{"formula": "KBeGaCl4", "sg": "P21/m", "xc": "r2SCAN+rVV10", "n(K 3p) per atom summed over filled states": 6.0, "occupied K 3p band center relative to the valence band maximum [eV]": -11.88, "n(Ga 4s) per atom summed over filled states": 1.9, "occupied Ga 4s band center relative to the valence band maximum [eV]": -2.12, "n(Ga 4p) per atom summed over filled states": 0.7, "n(Cl 3p) per atom summed over filled states": 5.4}
{"formula": "Zr2RhGa2", "sg": "P4/mbm", "xc": "r2SCAN", "principal EFG component Vzz at the Ga site [×10²¹ V/m²]": 2.49, "asymmetry parameter η of the Ga EFG tensor": 0.43, "magnitude of the Ga quadrupole coupling constant [MHz]": 10.3, "highest ν_NQR(Ga) [MHz]": 5.30}
{"formula": "Rb3PuNb2O8", "sg": "P-3m1", "xc": "r2SCAN", "CBM effective mass [m0]": 5.00}
{"formula": "V4O3F9", "sg": "C2", "xc": "r2SCAN+U", "electron density-of-states effective mass [m0]": 9.9, "effective DOS Nc (T = 300 K) [per cm³]": 7.8e+20, "ΔE to next CB (same spin) [eV]": 0.45, "hole effective mass [m0]": 34, "hole density-of-states effective mass [m0]": 15, "effective DOS Nv (T = 300 K) [per cm³]": 1.5e+21}
{"formula": "Mn(NH3)2I2", "sg": "C2/m", "xc": "r2SCAN + spin-orbit coupling", "magnetocrystalline anisotropy energy per unit volume [MJ/m³]": 0.41, "MAE [meV per magnetic atom]": 0.42}
{"formula": "Sr2AgBi", "sg": "Fm-3m", "xc": "r2SCAN+rVV10", "shortest Sr–Ag bond length [Å]": 3.45, "shortest Sr–Bi bond length [Å]": 3.45}
{"formula": "FeCrTeO6", "sg": "P42nm", "xc": "r2SCAN+U", "m(Fe) [μ_B]": 4.01, "m(Cr) [μ_B]": -2.40}
{"formula": "Ti3Zn", "sg": "Pm-3n", "xc": "r2SCAN", "Drude plasma energy ħΩ_p [eV]": 2.44, "rms electron group velocity at EF [×10⁵ m/s]": 1.91, "λ × ρ0 [×10⁻¹⁶ Ω m²]": 17.6}
{"formula": "RhZn5", "sg": "P-62m", "xc": "r2SCAN", "theoretical electronic band gap [eV]": 0.00}
{"formula": "Sc2Rh5Si", "sg": "Pbam", "xc": "r2SCAN", "average Bader volume of Sc [Å3]": 9.1, "average Bader volume of Rh [Å3]": 17.2, "average Bader volume of Si [Å3]": 11.6}
{"formula": "RbAuPaTe3", "sg": "Cmcm", "xc": "r2SCAN+rVV10", "theoretical minimum direct band gap [eV]": 0.77, "theoretical electronic band gap Eg with SOC included [eV]": 0.61}
{"formula": "V3NiIr2", "sg": "Cmmm", "xc": "r2SCAN", "E_f [eV per atom]": -0.46}